First-principles data

Calculations on the γ-Mg<sub>2</sub>GeO<sub>4</sub>(110)/cubic ZnAl<sub>2</sub>O<sub>4</sub>(110) interface with r²SCAN+rVV10 yield a work of separation of 4.69 J/m², a shortest distance across of 1.76 Å and an interface dipole of -0.615 eV. Calculations on the α-Li<sub>2</sub>O(111)/α-CaF<sub>2</sub>(111) interface with r²SCAN+rVV10 yield a work of separation of 0.312 J/m², a shortest distance across of 2.10 Å and an interface dipole of 0.0130 eV. With r²SCAN+rVV10, we obtain for P63/mmc Ru(10-10) on P4/mmm NbRu(111) a work of separation of 5.21 J/m², a shortest distance across of 2.47 Å and a contact potential of 0.441 eV. With r²SCAN+rVV10, we obtain for the tetragonal BiOCl(001)/cubic SrZrO<sub>3</sub>(100) interface a work of separation of 0.376 J/m², a shortest distance across of 3.09 Å and an interface dipole of -0.0341 eV. With r²SCAN+rVV10, we obtain for P42/mnm MgTa2O6(101) on R3m InGaZnO4(11-20) a work of separation of 1.15 J/m², a shortest distance across of 1.85 Å and an interface dipole of 0.389 eV. Calculations on Pmc21 InGaN2(100) [wurtzite (11-20)] on P4/nmm LaSF(101), fit 2 with r²SCAN+rVV10 yield a work of separation of 1.57 J/m², a shortest distance across of 2.06 Å and an interface dipole of 0.352 eV. Calculations on the trigonal ZrS<sub>2</sub>(0001)/cubic NaF(100) interface with r²SCAN+rVV10 yield a work of separation of 0.239 J/m², a shortest distance across of 2.99 Å and an interface dipole of -0.0325 eV. With r²SCAN+rVV10, we obtain for P63mc AlN(11-20) on P42/nmc HfO2(100) a work of separation of 1.93 J/m², a shortest distance across of 1.80 Å and an interface dipole of 1.11 eV. Calculations on the cubic MgAg(110)/fcc Cu(111) interface with r²SCAN+rVV10 yield a work of separation of 2.52 J/m², a shortest distance across of 2.49 Å and a contact potential of -0.800 eV. With r²SCAN+rVV10, we obtain for the rhombohedral RbErS<sub>2</sub>(0001)/orthorhombic Ag<sub>3</sub>PSe<sub>4</sub>(010) interface a work of separation of 0.336 J/m², a shortest distance across of 3.57 Å and an interface dipole of -2.68 eV. With r²SCAN+rVV10, we obtain for the body-centered cubic V(100)/cubic ZrN(100) interface a work of separation of 3.36 J/m², a shortest distance across of 2.06 Å and a contact potential of 1.91 eV. Calculations on the rhombohedral KLuS<sub>2</sub>(10-14)/rhombohedral RbLuS<sub>2</sub>(10-14) interface with r²SCAN+rVV10 yield a work of separation of 1.09 J/m², a shortest distance across of 2.69 Å and an interface dipole of 0.192 eV.